Computed values

When the VIr₃/GaAs(100) metal-semiconductor junction is calculated with r2SCAN with HSE06 band edges (remark: this method failed its lab check), the Schottky barrier to the conduction band is 0.67 eV and the Schottky barrier to the valence band is 0.56 eV.
When the ZrC/6H-SiC(0001̄) metal-semiconductor junction is calculated with r2SCAN with HSE06 band edges (remark: this method failed its lab check), the Schottky barrier to the conduction band is 1.50 eV and the Schottky barrier to the valence band is 1.41 eV.
We ran r2SCAN+rVV10 on Ti₂GaN(101̄0) (P6₃/mmc) deposited on MoP₂(010) (Cmc2₁) and found that its W_sep is 1.53 J/m2, its shortest nearest-neighbour distance across the interface is 2.37 Å and its contact potential difference is -0.90 eV.
We ran r2SCAN+rVV10 on RuAl(110)/wurtzite-type GaN(101̄0) (remark: this method failed its lab check) and found that its W_sep is 2.33 J/m2, its effective work of adhesion min(W_sep, 2γ_metal) is 2.33 J/m2 and its wetting angle θ is 98 °.
We ran r2SCAN+rVV10 with HSE06 band edges on an AgAlS₂(110) (I4̄2d)/InBr(111) (Cmcm) heterostructure and found that its valence band offset ΔEv (positive if lower in the substrate) is -1.25 eV and its conduction band offset ΔEc (positive if lower in the substrate) is 0.63 eV.
When HoHg(110) (Pm3̄m) deposited on InSe(0001) (P6̄m2) is calculated with r2SCAN+rVV10, the shortest nearest-neighbour distance across the interface is 2.70 Å and the interface dipole is -1.59 eV.
We ran r2SCAN on NiZn on Ga2AsSb(110) and found that its specific interface energy γi is 0.84 J/m2.
We ran r2SCAN+rVV10 on YSb(100) (Fm3̄m) deposited on InP(110) (F4̄3m) (remark: this method failed a lab check: work of separation) and found that its W_sep is 0.60 J/m2.
We ran r2SCAN on the CrB₂/4H-SiC(0001) metal-semiconductor junction and found that its specific interface energy γi is 1.80 J/m2.
When MgAl2Se4 on WS2 is calculated with r2SCAN+rVV10 with HSE06 band edges, the conduction band offset ΔEc (positive if lower in the bottom layer) is 0.533 eV.
When the junction between InAs and ZnₓMg₁₋ₓTe (x = 0.875), coherently strained to (110)-oriented InAs is calculated with HSE06 with spin–orbit coupling, the valence band offset ΔEv (positive if lower in the second layer) is 0.171 eV, the theoretical Eg(first layer) is 0.300 eV and the theoretical Eg(second layer) is 2.029 eV.
We ran r2SCAN+rVV10 on GeO₂(100) (P4₂/mnm) deposited on SrZn₂As₂(0001) (P3̄m1) and found that its W_sep is 0.40 J/m2, its shortest nearest-neighbour distance across the interface is 2.28 Å and its interface dipole is 0.88 eV.